Computed values

When a Mg atom (in C5H5Mg; bonded to 5 C, and to Ge of the surface) of the adsorbed product of the step Ge-H* + MgCp2 → Ge-Mg(C5H5)* + CpH on H/Ge(100)-(2×1) (1 ML, one H per dimer atom) (areal coverage of 0.78 per square nanometer) is calculated with r²SCAN+rVV10 (remark: the product may have lower forms), the bond distance R(Mg–C) is 2.30 Å, the distance from adsorbate Mg to the bonded surface Ge atom is 2.56 Å and the height h above the top non-H atom of the adsorbate-free slab is 2.5 Å.